First-principles data

Crystal; System; Theory; Remark; Result
non-crystalline In–Ga–Zn oxide with [In]:[Ga]:[Zn] = 5:1:6; O atom (neighbours Ga at 1.84 Å (which has 5 O), Zn at 1.99 Å (5 O), Zn at 2.06 Å (5 O), In at 2.11 Å (5 O)), quenched structure 5, no defects, broadening of 1 eV, energy axis shifted so the ZnO peak matches experiment; LAK with a full core hole on r2SCAN geometries; "not checked against measurements; a learned potential made the glass"; "O K-edge absorption cross section at the 1st of 3 peaks 1.12 Mb; maximum cross-section σ_max of O K-edge absorption peak 2 of 3 0.58 Mb; O K-edge absorption cross section at the 3rd of 3 peaks 0.61 Mb"
monoclinic zirconium(IV) oxide; Ca-for-Zr substitution adjacent to a N-for-O substitution, energetically preferred configuration in each charge state; hybrid DFT (HSE06); "the supercell may bias an open shell's anisotropy; not checked against measurements"; "ε(+2/+1) − E_VBM at ΔV/V = -1.5% (hydrostatic) 1.854 eV; ε(+2/+1) − E_VBM at ΔV/V = +1.5% (hydrostatic) 1.952 eV; CTL (+2/+1) referenced to the valence band edge, -2% in-plane biaxial strain on (001) 2.038 eV; CTL (+2/+1) referenced to the valence band edge, +2% in-plane biaxial strain on (001) 1.855 eV; (+2/+1) charge transition level above the VBM at -1% strain under uniaxial stress along [100] 1.868 eV; (+2/+1) charge transition level above the VBM at +1% strain under uniaxial stress along [100] 1.939 eV"